formula & space group & functional & result \\
\hline
rhombohedral La4Yb & #166 & linear response in PBEsol & electron-phonon coupling λ 1.83 \\
monoclinic Mo2Al3B10 & #12 & r²SCAN & formation energy -0.2 eV per atom \\
rhombohedral TlBa2TaO6 & #148 & r²SCAN & net magnetic moment 0.0 μB per atom \\
tetragonal BaMg4Cd4 & #139 & PBEsol & formation energy -0.2 eV per atom \\
monoclinic In3I2Cl & #12 & a fit to the RPA's screening (on r2SCAN's bands) & inverse range of the screening 1.13 Å⁻¹ \\
monoclinic SbAsOSe2 & #14 & r2SCAN+D4 & density-of-states mass of the electrons 1.71 mₑ; electrons' least distance to the next band, among the states near their edge 0.00 eV; electron mass in the lightest direction 0.17 mₑ; electron mass in the heaviest direction 22.29 mₑ; electrons' distance to the next band at their edge 0.04 eV; density-of-states mass of the holes 2.20 mₑ \\
rhombohedral TiTaH3 & #160 & r²SCAN & theoretical band gap 0.0 eV \\
monoclinic K2PdI2Br4 & #12 & r2SCAN+rVV10 & net magnetic moment 0.0 μB per atom \\
cubic Cs2YCuBr6 & #225 & r²SCAN & net magnetic moment 0.0 μB per atom \\
orthorhombic CsLi2Cl3 & #63 & r2SCAN+rVV10 & formation energy -2.2 eV per atom \\
YRu2Ge2 & I4/mmm & PBEsol & phonon-limited resistivity at 300 K along the best direction 14.32 μΩ cm; ratio of the highest to the lowest resistivity by direction 1.96; resistivity at 300 K of a square wire 8 nm wide 23.5 μΩ cm \\
tetragonal lithium indium oxide & - & PBE & static dielectric constant 26 \\
cubic NaLa3SnSe3 & #221 & r2SCAN+rVV10 & volume 30 Å³ per atom \\
orthorhombic Ba2Se3S & #42 & r2SCAN+rVV10 & net magnetic moment 0.0 μB per atom \\
RhBe5 & F-43m & anisotropic Eliashberg theory in r2SCAN & superconducting temperature by anisotropic Eliashberg theory in r2SCAN 1.9 K \\
TeBr2 & Cmcm & r2SCAN+D4 & highest vibration at the zone centre, without the longitudinal shift 194 cm⁻¹ \\